Computed values

With r2SCAN meta-GGA, we obtain for Cu3Ga5Sb2S6 (I-43m) a formation enthalpy of -0.53 eV atom⁻¹.
With r2SCAN+rVV10, we obtain for GaSnF7 (P21) a total magnetic moment per atom of 0.00 μB/atom.
Calculations on VNb4S4 (C2/m, No. 12) with DFT (PBEsol) yield a formation enthalpy of -1.00 eV atom⁻¹.
Calculations on cubic perovskite PaRbO3 (ion: H, by: interstitial, directions: 1) with a search for hops corrected in HSE06 (with a learned potential, which alone relaxed some or all structures) yield a lowest barrier to long-range interstitial H migration with the HSE06 hybrid functional of 0.57 eV.
Calculations on perovskite-type TaRbO3(1 0 0) with r2SCAN meta-GGA yield an ionization potential of 4.16 eV.
Calculations on Ni3MnSi8(1 1 1) (Pm-3m, No. 221) (slab: large) with r2SCAN meta-GGA yield a ΔE_H* (r2SCAN) of -0.26 eV, a ΔE_S* (r2SCAN) of -1.00 eV and a hydrogen adsorption energy minus sulfur adsorption energy with the r2SCAN meta-GGA functional of 0.74 eV.
Calculations on CaSr2F6(0 1 0) (Immm, No. 71) with r2SCAN+rVV10 yield a surface formation energy of 0.72 J m-2.
With r2SCAN meta-GGA, we obtain for TaN (I4_1md, No. 109) a total magnetic moment per atom of 0.00 μB/atom.
With r2SCAN meta-GGA, we obtain for CaBe2Ge2-type Ir2NdSi2(1 0 0) a surface formation energy of 1.75 J m-2.
Calculations on CsTh2As2P (P-3m1) with r2SCAN+rVV10 yield a theoretical density of 6.75 g/cm3, a decomposition energy ΔEd (compound minus competing phases) of 35 meV atom⁻¹ and a cohesive energy (E_coh) of 5.18 eV atom⁻¹.
Calculations on LiIr (P-6m2) with r2SCAN meta-GGA yield a compression modulus of 157 GPa.
Calculations on AlReO5 (P-43m) with DFT (PBEsol) yield a theoretical density of 3.99 g/cm3 and a decomposition energy ΔEd (compound minus competing phases) of 172 meV atom⁻¹.
With HSE06 hybrid DFT, we obtain for Zn8P2SeS3Br2 (P-4, No. 81) a mean atomic volume of 22.2 A^3/atom.
With r2SCAN, against HSE06's band edges, we obtain for Sb on Te's site in Si4Te5Se3 (I-4c2) a donor level below the CBM of 1.90 eV, a deepest defect transition level, from the nearer of the VBM and CBM of 0.70 eV, an EA − EV of 1.47 eV, a classical carrier capture barrier ΔEb of 2.53 eV and an E_peak of the acceptor emission of 1.31 eV.
With r2SCAN+D4, we obtain for RaBON (R3c) a theoretical density of 6.73 g/cm3 and a decomposition energy ΔEd (compound minus competing phases) of 1 meV atom⁻¹.
With r2SCAN+U, we obtain for V4O9 (C2/m, No. 12) a compression modulus of 77 GPa.
With r2SCAN meta-GGA, we obtain for Mg11As4Se5 (I-4m2) a compression modulus of 49 GPa.
Calculations on ordered Mg0.25Cd0.5Zn0.25Te (I-4, No. 82) with r2SCAN+rVV10 yield a shear modulus of 16 GPa and an E of 42 GPa.
With r2SCAN meta-GGA, we obtain for V2O5 (P4/n) a Wulff shape elongation of 1, a flatness of the crystal's equilibrium form of 2.85, a Wulff area fraction of the main facet family of 37 %, a weighted surface energy of the Wulff shape of 0.25 J m-2, a 5 nm particle formation energy of -2.447 eV atom⁻¹ and an equilibrium crystal shape (ECS) sphericity Ψ of 0.78.
With r2SCAN meta-GGA, we obtain for MoAlGe (Fdd2) a total magnetic moment per atom of 0.00 μB/atom.
With r2SCAN meta-GGA, we obtain for Ti2MnO6 (P2_1/c, No. 14) a compression modulus of 235 GPa.
With r2SCAN meta-GGA, we obtain for Ga2Zr3N2(0001) (R-3m, No. 166) a surface formation energy of 0.80 J m-2.
With r2SCAN+rVV10, we obtain for ordered CaSe0.5S0.5 (R-3m, No. 166) a mean atomic volume of 24.4 A^3/atom.
Calculations on Al2Ni8P (I4/mmm, No. 139) with r2SCAN meta-GGA yield a shear modulus of 87 GPa and an E of 230 GPa.
Calculations on Bi15TlO8F32 (P1, No. 1) with r2SCAN+rVV10 yield a mean atomic volume of 13.6 A^3/atom.
With r2SCAN meta-GGA, we obtain for Rh2Ni5Fe (I4/mmm, No. 139) a compression modulus of 221 GPa.
With r2SCAN meta-GGA, we obtain for TaZr4Ge3 (I4/mcm, No. 140) a total magnetic moment per atom of 0.00 μB/atom.
Calculations on Al7Sb2Te8 (P1, No. 1) with HSE06 hybrid DFT yield a computed Eg^dir of 2.47 eV and a computed SOC-corrected band gap of 2.33 eV.
With r2SCAN+rVV10, we obtain for RuSr24Si8O7 (P-1, No. 2) a formation enthalpy of -1.26 eV atom⁻¹.
With r2SCAN meta-GGA, we obtain for Sn12Rh8ScRb9O42 (P-1, No. 2) a mean atomic volume of 16.7 A^3/atom.
With r2SCAN+rVV10, we obtain for La3Sr2BaTe6 (P-4m2, No. 115) a theoretical density of 5.76 g/cm3, a decomposition energy ΔEd (compound minus competing phases) of 48 meV atom⁻¹, a cohesive energy (E_coh) of 4.72 eV atom⁻¹ and an electronic DOS g(EF) of 0.43 per eV per atom.
Calculations on Bi2Hf46O96 (Imm2, No. 44) with HSE06 hybrid DFT yield a computed bandgap energy of 4.06 eV.